Crystal & Space group & Case & Theory & Remark & Core-level S 2p binding-energy shift (relative to S on Si's site at charge 0) [eV] & Final-state (screening) part of the S 2p shift (relative to S on Si's site at charge 0) [eV] \\
\hline
diamond cubic Si & Fd-3m, No. 227 & defect pair of sulfur at a substitutional site and interstitial chlorine (S$_\text{Si}$–Cl$_\text{i}$), charge +1, atom: S with 6 Si at 2.30 to 2.96 Å and 1 Cl at 2.63 Å, part of the defect & r2SCAN ΔSCF & such values missed their lab check, which had only other elements; one k-point can split like atoms by about 0.3 eV; less sure, as charge may have moved towards the hole & 0.06 & 0.21 \\